First-principles data

According to DFT (r2SCAN), NaZnInSeS2 in R3m has a volumetric mass density of 4.46 g/cc, a decomposition energy (negative if stable) of 36 meV atom⁻¹ and a cohesive energy Ec of 3.22 eV per atom.

According to r²SCAN+rVV10, BaHgSe2(112) in I4/mcm has an E_surf of 0.39 J/m².

According to r²SCAN+rVV10, Mg6Sb2Te3 in Imm2 has a volumetric mass density of 3.66 g/cc, a decomposition energy (negative if stable) of 61 meV atom⁻¹ and a cohesive energy Ec of 2.91 eV per atom.

According to a fit to the RPA's screening (on r²SCAN's bands), V2W8Mo2O35 in P1 has an inverse screening length of 1.30 Å⁻¹.

According to DFT (r2SCAN), Ga24NbB7N32 in P1 has a mean atomic volume of 10.5 Å3/atom.

At the r²SCAN+U level, Sm2MnScO6(112) in P-1 (on: anion) shows an anion-site hydrogen adsorption energy ΔE_ads of -1.01 eV.

According to DFT (r2SCAN), La2SnO in I-42d has a magnetic moment per atom of 0.00 μB per atom.

According to DFT (r2SCAN), Cu2WS4 in P-42m has a magnetic moment per atom of 0.00 μB per atom.

At the RPBE level, Lu2Hf2ZrC2N3(001) in I4/mmm (slab: large) shows a CO adsorption energy (RPBE) of -0.43 eV.

At the r²SCAN+rVV10 level, CaSn2Bi(131) in Cmcm shows an E_surf of 0.60 J/m².

At the r²SCAN+rVV10 level, NaSi3BO8 in P-1 shows a heat of formation of -2.89 eV per atom.

At the the study of a defect in HSE06 (with r²SCAN's lattice and size correction) level, a H interstitial defect in chalcopyrite copper gallium telluride shows a donor level below the CBM (HSE06) of 0.77 eV, a defect acceptor ionization energy EA − EV calculated with HSE06 of 0.65 eV, a HSE06 trap depth of the deepest defect level, relative to the nearest band edge of 0.65 eV and a HSE06 defect formation energy of interstitial hydrogen in the +1 charge state (Fermi level at the VBM, H2 gas reservoir) of 1.47 eV.